When Ni₂Te₃ (R3̄m, rhombohedral) is calculated with r2SCAN+rVV10, the formation energy is -0.20 eV per atom.
When LaGdFeC₂ (Pnma, orthorhombic) is calculated with PBE, the formation energy is -0.17 eV per atom.
We ran r²SCAN on Ga₂Te₅ (I4/m, tetragonal) and found that its formation energy is -0.30 eV per atom.
We ran r²SCAN on Ni₂PtZnAl₂ (P3̄m1, trigonal) (spin polarization neglected) and found that its formation energy is -0.65 eV per atom.
When Sr₂Co₂O₅ (I4̄2m, tetragonal) is calculated with r2SCAN+U, the formation energy is -2.05 eV per atom.
When CsSnI3 (Pnma) is calculated with r2SCAN+rVV10, the formation energy is -1.01 eV per atom.
When KCr2O3 (R-3m) is calculated with r²SCAN, the formation energy is -2.07 eV per atom.
When Mn₇Fe₂Sb₈ (P3m1, trigonal) is calculated with r²SCAN, the formation energy is -0.12 eV per atom.
When AgMnPdF₅ (Pm, monoclinic) is calculated with r2SCAN+U, the formation energy is -1.87 eV per atom.
When Rb₂CrCl₄ (I4/mmm, tetragonal) is calculated with r2SCAN+U+rVV10, the formation energy is -1.90 eV per atom.
We ran r²SCAN on MnFe₂B₃ (P2₁/c, monoclinic) and found that its formation energy is -0.32 eV per atom.
When KV₃Sb₅ (P6/mmm, hexagonal) (spin polarization neglected) is calculated with r²SCAN, the formation energy is -0.29 eV per atom.